First-principles data

- MgZnO2 in P4/nmm, tetragonal: DFT-r2SCAN (remark: or more) mh* along the heaviest direction 50 m0
- Mg8Zn3GaSe12 in Cm, monoclinic: DFT-r2SCAN (remark: or more) mh* along the heaviest direction 50 m0
- Cu3Sc2AlO6 in R-3c, rhombohedral: DFT-r2SCAN mh* along the heaviest direction 6.74 m0, energy separation between the highest and second-highest valence bands at the VBM k-point 0.00 eV, smallest separation ΔE_min to the next band for near-edge hole states 0.00 eV, abs(Ev↑ − Ev↓) 0.00 eV
- Cs3Tb2Te2BrCl4 in Pmmn, orthorhombic: r2SCAN+rVV10 (remark: or more) mh* along the heaviest direction 50 m0
- CsKAgNbS4 in Fdd2, orthorhombic: r2SCAN+rVV10 (remark: or more) mh* along the heaviest direction 50 m0
- MgCdTe2 in I-42d, tetragonal: r2SCAN+rVV10 mh* along the heaviest direction 0.78 m0, energy separation between the highest and second-highest valence bands at the VBM k-point 0.01 eV, smallest separation ΔE_min to the next band for near-edge hole states 0.00 eV, abs(Ev↑ − Ev↓) 0.00 eV
- SrMg2As2 in P-3m1, trigonal: DFT-r2SCAN mh* along the heaviest direction 0.69 m0, energy separation between the highest and second-highest valence bands at the VBM k-point 0.00 eV, smallest separation ΔE_min to the next band for near-edge hole states 0.00 eV, abs(Ev↑ − Ev↓) 0.00 eV
- RbKNa2Bi2Si2O7(CO3)2 in P2: r2SCAN+rVV10 (remark: or more) mh* along the heaviest direction 50 m0
- KNaSrTeI2 in Ibam, orthorhombic: r2SCAN+rVV10 (remark: or more) mh* along the heaviest direction 50 m0
- Mg(OH)F in P-3m1, trigonal: r2SCAN+rVV10 (remark: or more) mh* along the heaviest direction 50 m0
- Rb4Bi2Si2O7(CO3)2 in C2: r2SCAN+rVV10 (remark: or more) mh* along the heaviest direction 50 m0
- BaPbS2 in P2_1/c, monoclinic: r2SCAN+rVV10 mh* along the heaviest direction 0.57 m0, energy separation between the highest and second-highest valence bands at the VBM k-point 0.10 eV, smallest separation ΔE_min to the next band for near-edge hole states 0.00 eV, abs(Ev↑ − Ev↓) 0.00 eV
- Na4MoO4Te in P-42m, tetragonal: r2SCAN+rVV10 (remark: or more) mh* along the heaviest direction 50 m0
- AgBeAlTe3 in P2_1, monoclinic: r2SCAN+rVV10 mh* along the heaviest direction 1.39 m0, energy separation between the highest and second-highest valence bands at the VBM k-point 0.06 eV, smallest separation ΔE_min to the next band for near-edge hole states 0.01 eV, abs(Ev↑ − Ev↓) 0.00 eV
- Sn12Ge11TeO48 in P2/m, monoclinic: DFT-r2SCAN (remark: or more) mh* along the heaviest direction 50 m0